Calculated properties

formula & space group & functional & result \\
\hline
ordered Pt3In0.75Ga0.25 & P4/mmm & r2SCAN & mean Bader basin volume (Pt) 17.1 Å³; mean Bader basin volume (In) 12.7 Å³; mean Bader basin volume (Ga) 10.3 Å³ \\
Al2Ti2Hf & P4/mbm & r2SCAN & mean Bader basin volume (Hf) 20.5 Å³; mean Bader basin volume (Ti) 13.2 Å³; mean Bader basin volume (Al) 20.9 Å³ \\
NbTi3Hf4 & Pmm2 & r2SCAN & mean Bader basin volume (Hf) 20.5 Å³; mean Bader basin volume (Ti) 17.2 Å³; mean Bader basin volume (Nb) 25.6 Å³ \\
Cu2Ge(PO4)2(OH)2·4H2O & P21/c & r²SCAN+U & mean Bader basin volume (Cu) 9.5 Å³; mean Bader basin volume (Ge) 5.9 Å³; mean Bader basin volume (H) 2.0 Å³; mean Bader basin volume (P) 2.8 Å³; mean Bader basin volume (O) 15.2 Å³ \\
PdCu2KBr8 & P-1 & r²SCAN+U+rVV10 & mean Bader basin volume (K) 23.7 Å³; mean Bader basin volume (Cu) 13.6 Å³; mean Bader basin volume (Pd) 15.3 Å³; mean Bader basin volume (Br) 33.8 Å³ \\
RuIr3Ga4 & I4/mmm & r2SCAN & mean Bader basin volume (Ru) 15.6 Å³; mean Bader basin volume (Ir) 18.1 Å³; mean Bader basin volume (Ga) 9.9 Å³ \\
Zn2CdCs2O4 & C2/m & r2SCAN & mean Bader basin volume (Cs) 30.0 Å³; mean Bader basin volume (Cd) 15.7 Å³; mean Bader basin volume (Zn) 10.9 Å³; mean Bader basin volume (O) 14.9 Å³ \\
AgKF3 & Pnma & r2SCAN & mean Bader basin volume (K) 19.5 Å³; mean Bader basin volume (Ag) 14.8 Å³; mean Bader basin volume (F) 15.2 Å³ \\
Ta2Ti3Ge3 & P63/mcm & r2SCAN & mean Bader basin volume (Ti) 12.5 Å³; mean Bader basin volume (Ta) 15.6 Å³; mean Bader basin volume (Ge) 21.5 Å³ \\
MgCr6P4 & P-6m2 & r2SCAN & mean Bader basin volume (Mg) 5.9 Å³; mean Bader basin volume (Cr) 11.1 Å³; mean Bader basin volume (P) 20.0 Å³ \\
Ca2NiO3Br & P4/nmm & r²SCAN+U+rVV10 & mean Bader basin volume (Ca) 11.9 Å³; mean Bader basin volume (Ni) 7.8 Å³; mean Bader basin volume (O) 12.8 Å³; mean Bader basin volume (Br) 33.3 Å³ \\
CoTa2P & P21/m & r2SCAN & mean Bader basin volume (Ta) 13.9 Å³; mean Bader basin volume (Co) 13.3 Å³; mean Bader basin volume (P) 15.9 Å³ \\
Sn2CuAgS4 & Fmm2 & r2SCAN & mean Bader basin volume (Ag) 22.0 Å³; mean Bader basin volume (Cu) 14.3 Å³; mean Bader basin volume (Sn) 21.2 Å³; mean Bader basin volume (S) 25.9 Å³ \\
Ir2Ru3Nb3 & Pmmm & r2SCAN & mean Bader basin volume (Nb) 12.5 Å³; mean Bader basin volume (Ru) 15.7 Å³; mean Bader basin volume (Ir) 19.0 Å³ \\
PtW & Pmma & r2SCAN & mean Bader basin volume (W) 13.6 Å³; mean Bader basin volume (Pt) 16.9 Å³ \\
HfGeCl6 & P-31c & r²SCAN+rVV10 & mean Bader basin volume (Hf) 11.5 Å³; mean Bader basin volume (Ge) 15.9 Å³; mean Bader basin volume (Cl) 30.8 Å³ \\